Task: estimate the vdW-DF result for a (110)-oriented surface of GaCo2Ir [F-43m] (slab thickness = 8.2 Å) (remark: doubtful: it includes the strain energy of another functional's geometry).
Answer: surface energy per unit area 1.58 J m-2

Q: What does DFT (PBEsol) give for a freestanding sheet of ReTe2?
A: The ionization potential (IP) is 4.61 eV.

Q: What does DFT (r2SCAN) give for a neutral La monovacancy (V_La) (next to 4 Ba and 8 La) in La4Ba [I4/mmm] (supercell size: 25 atoms)?
A: The density of states within about 0.4 eV of the Fermi energy is 1.551 states/eV per atom.

Q: What does hybrid DFT (HSE06) give for a (001)-oriented surface of LaSbO4 [C2/c] (slab thickness = 6.1 Å)?
A: The average nearest-neighbor distance ⟨dNN⟩ is 2.023 Å, the separation of the film's two opposite outermost atomic planes is 5.577 Å and the shortest interatomic contact is 1.893 Å.

Task: estimate the DFT (r2SCAN) result for Ca substituting for Ba in BaZn2 [Imma] (1 in 8).
Answer: density of states within about 0.4 eV of the Fermi energy 0.624 states/eV per atom

Q: What does DFT (PBEsol) give for a (10-10)-oriented surface of Zn3Mg6Sr2 [P-62m] (slab thickness = 22.1 Å)?
A: The surface energy per unit area is 0.70 J m-2.

When bulk Cr2GaC (Cr2AlC type, P63/mmc) is measured, the band gap is 0 eV (a metal, no gap).
Task: estimate the hybrid DFT (HSE06) result for the (11-20) surface of Cr2GaC [R-3m] (4.3 Å film).
Answer: calculated band gap 0.00 eV

Q: What does DFT-LDA give for a neutral Cu vacancy (4-fold site) in CaCuO2 [Cmmm] (32-atom cell, from the pure elements) (remark: doubtful: it includes the strain energy of another functional's geometry)?
A: The E_form is 0.25 eV.

Task: estimate the DFT (PBEsol) result for Zr substituting for La in LaCuO3 [Ama2] (1 in 8).
Answer: total magnetization of the cell 0.997 μ_B and max. atomic spin moment ms 0.126 μ_B

Q: What does PET-OMat-S (machine-learned potential) give for a neutral Hf vacancy (8-fold site) in Hf2NiSi2 [C2/m] (30-atom cell, from the pure elements)?
A: The E_form is 3.94 eV.

Q: What does DFT (PBEsol) give for a neutral Si monovacancy (V_Si) in AlFeSi [I4mm] (supercell size: 27 atoms)?
A: The density of states within about 0.4 eV of the Fermi energy is 0.289 states/eV per atom, the spin polarization near EF is 49.08 %, the total magnetization of the cell is 5 μ_B and the max. atomic spin moment ms is 0.767 μ_B.

Task: estimate the PBEsol+DMFT result for a neutral C interstitial defect (C_i) in GaNi2Mg3 [Fd-3m] (supercell size: 24 atoms).
Answer: largest lasting magnetic moment of any d shell in the paramagnetic regime 0.047 μ_B and largest equal-time local magnetic moment of any d shell 0.927 μ_B

Task: estimate the TM result for a (110)-oriented surface of Y2SbTe [P4/mmm] (slab thickness = 18.3 Å) (remark: doubtful).
Answer: density of states within about 0.2 eV of the Fermi energy 0.362 states/eV per atom

Task: estimate the r2SCAN+D4 result for a (110)-oriented surface of LiCl [P42/mnm] (slab thickness = 11.6 Å).
Answer: surface energy per unit area 0.59 J m-2

Task: estimate the DFT (PBEsol) result for Y4N2S2Se [C2/m] (remark: without LO-TO splitting).
Answer: maximum zone-center phonon frequency (no LO-TO splitting) 646 1/cm

Task: estimate the SG4 result for Ti2CoCuAl4 [R-3m].
Answer: density of states within about 0.4 eV of the Fermi energy 0.834 states/eV per atom

Task: estimate the hybrid DFT (HSE06) result for a (101)-oriented surface of ordered Mg2.5Zn0.5Ag2 [P4/mmm] (slab thickness = 9.8 Å).
Answer: work function φ 3.67 eV

Task: estimate the HSEsol result for a P dopant on an Al site (P_Al) in Al2CuO4 [I41/amd] (1/8 substitution).
Answer: total magnetization of the cell 2 μ_B and max. atomic spin moment ms 0.470 μ_B

Task: estimate the DFT (PBEsol) result for Ag6TeO6 [R-3].
Answer: G_Hill 16.90 GPa, aggregate Young's modulus Y (VRH) 46.84 GPa, elastic tensor component C11 101.9 GPa, elastic tensor component C12 50.08 GPa, elastic tensor component C13 62.19 GPa and elastic tensor component C33 71.75 GPa

Task: estimate the hybrid DFT (HSE06) result for a (001)-oriented surface of ThNa2K2O4 [C2/m] (slab thickness = 21.3 Å).
Answer: average nearest-neighbor distance ⟨dNN⟩ 2.384 Å, separation of the film's two opposite outermost atomic planes 19.60 Å and shortest interatomic contact 2.207 Å

Task: estimate the HSE06+D3(BJ) result for a N dopant on a S site (N_S) (site 2 of 5) in TaHf2S5Te [P1] (1/20 substitution) (remark: doubtful: it includes the strain energy of another functional's geometry).
Answer: substitution energy E_sub 0.50 eV

Task: estimate the PET-OMat-S (machine-learned potential) result for PbCuSc [P-62m].
Answer: enthalpy of formation -0.22 eV atom⁻¹

Task: estimate the MACE-MPA-0 (machine-learned potential) result for a neutral Ga monovacancy (V_Ga) (site 6 of 6) in AlGa6P3As4 [Imm2] (relative to the pure elements, supercell of 28 atoms).
Answer: E_form 3.01 eV

Task: estimate the HLE17 result for V3Cr5 [Im-3m].
Answer: density of states within about 0.4 eV of the Fermi energy 0.848 states/eV per atom